elementary step Si2Cl6* → SiCl2SiCl3* + Cl* over the silicon-terminated (021) facet of C49-phase TiSi2 (axis convention a < c < b) / rev-vdW-DF2 (remark: this method missed its lab check) / transition-state energy relative to the adsorbed reactant 0.42 eV / apparent activation energy relative to the gas-phase reactant -0.06 eV
CH₃CH₂CH(ad) → CH₃CH₂C(ad) + H(ad) on β-Mo₂N(001) (Mo/N-terminated) / RPBE//rev-vdW-DF2 / transition-state energy relative to the adsorbed reactant 0.05 eV